DFT results

Zr4PS5 [#12] was studied in DFT-r2SCAN, where its color coordinate L* equals 66, its colour parameter a* equals -3, its CIELAB yellow-blue coordinate b* equals 9 and its chroma (C*ab) equals 10. Within DFT-r2SCAN, Ba2Pd6BAs [#166] is found to have a color coordinate L* of 75, a colour parameter a* of 2, a CIELAB yellow-blue coordinate b* of 8 and a chroma (C*ab) of 8. Within DFT-r2SCAN, LaPd2Ga3 [#191] is found to have a color coordinate L* of 79, a colour parameter a* of 6, a CIELAB yellow-blue coordinate b* of 9 and a chroma (C*ab) of 11. Within DFT-r2SCAN, ordered SrMg0.5Zn1.5Sn2 [#115] is found to have a color coordinate L* of 78, a colour parameter a* of -2, a CIELAB yellow-blue coordinate b* of -5 and a chroma (C*ab) of 5. Within DFT-r2SCAN, Zr5ZnBi3 [P63/mcm] is found to have a color coordinate L* of 76, a colour parameter a* of 2, a CIELAB yellow-blue coordinate b* of 5 and a chroma (C*ab) of 6. Within r2SCAN+rVV10, Sr2CaLaTe4 [#10] is found to have a color coordinate L* of 47, a colour parameter a* of -1, a CIELAB yellow-blue coordinate b* of -11 and a chroma (C*ab) of 11. Within DFT-r2SCAN, BaAg3In4 [P4/mmm] is found to have a color coordinate L* of 86, a colour parameter a* of 1, a CIELAB yellow-blue coordinate b* of 0.00 and a chroma (C*ab) of 1. RhPtZn4 [C2/m] was studied in DFT-r2SCAN, where its color coordinate L* equals 79, its colour parameter a* equals 0.00, its CIELAB yellow-blue coordinate b* equals 5 and its chroma (C*ab) equals 5.